Computed values

[r2SCAN] NaSr2Ca2 in P6_3/mmc: formation energy = 0.05 eV per atom
[r2SCAN] SrCaAs2O7 in P2_1/c: formation energy = -2.27 eV per atom
[r2SCAN] Ti2Nb4HgIn in P4/mmm: formation energy = -0.10 eV per atom
[r2SCAN] LiTaPt2 in I4/mmm: formation energy = -0.70 eV per atom
[PBEsol] Mg2RhAs in Fm-3m: formation energy = -0.29 eV per atom
[r2SCAN+rVV10] Cr2Se3 in R-3c: formation energy = -0.82 eV per atom [measured: Cr2Se3 (γ): formation enthalpy -246.7 kJ/mol (298.15 K, from Gibbs energy at 453 K and calorimetric entropies, electrochemical cell)]
[r2SCAN] TlBi2F7 in Cm: formation energy = -2.44 eV per atom
[r2SCAN] NaVN2 in I-42d: formation energy = -0.90 eV per atom
[LDA] BiO in R-3m: formation energy = -1.06 eV per atom [measured: BiO (phase not stated): formation enthalpy -49.5 kcal/mol (298 K)]
[r2SCAN+rVV10] TlGeI2Cl in Cc: formation energy = -0.65 eV per atom
[r2SCAN] CsKAu in C2/m: formation energy = -0.24 eV per atom
[r2SCAN] Mo9Al2Si in P42/mmc: formation energy = -0.28 eV per atom
[r2SCAN+rVV10] Na2Li3Hg2Bi5 in I4mm: formation energy = -0.32 eV per atom
[r2SCAN+rVV10] BaMg2Cd4 in I4/mmm: formation energy = -0.25 eV per atom
[HSE06] KNbN2 in I-42d: formation energy = -0.86 eV per atom
[r2SCAN+rVV10] 1T-ZrSe2: formation energy = -1.57 eV per atom
[r2SCAN+rVV10] PbSbF5 in Imm2: formation energy = -2.44 eV per atom
[r2SCAN] Ca3Pd in Cmcm: formation energy = -0.42 eV per atom
[r2SCAN] La2ZnO4 in I4/mmm: formation energy = -3.03 eV per atom
[r2SCAN+rVV10] Zr10Sb6I in P-31m: formation energy = -0.77 eV per atom
[r2SCAN] Au2Bi in Fd-3m: formation energy = 0.02 eV per atom
[r2SCAN] Li2Cd3SiAs4 in I-42m: formation energy = -0.42 eV per atom
[r2SCAN] Nb2O5 in Pmm2, no spin: formation energy = -2.80 eV per atom [measured: Nb2O5 (phase not stated): formation enthalpy -1900 kJ/mol (298 K)]
[r2SCAN] Hg8Sb3O4F15 in P1: formation energy = -1.71 eV per atom